DFT results

Crystal & System & Method & Remark & Result \\
\hline
hydroxyl-covered monoclinic HfO$_2$($\bar{1}$11) with OH densities of 2.3 nm⁻² (terminal) and 2.3 nm⁻² (bridging) & C atom (in C9H17HfN2O3; bonded to 3 H and N; one of 3 alike) of the adsorbed product of the step O-Hf(C5H5)(NMe2)2* + O3 → O-Hf(C5H5)(NMe2)(NMeCH2-OOOH)* (earlier: HfCp(NMe2)3 binds at O-H and loses NMe2 as HNMe2), adsorbate coverage of 0.76 per nm² & PBEsol ΔSCF on r2SCAN+rVV10 geometries & not checked against measurements; the product may have lower forms & C 1s core-level shift (CLS) from the C site with 3 H and one N as bonded neighbors in gas-phase Hf(C5H5)(NMe2)3 -0.55 eV \\
dissociation of an isolated CoCl$_2$(NH$_2$) molecule into CoCl(NH$_2$) and Cl⁻ upon capture of a free electron & - & r2SCAN-D4//ωB97X-D3(BJ) & not checked against measurements; an electronic state is unsure & thermochemical onset at 0 K -0.71 eV \\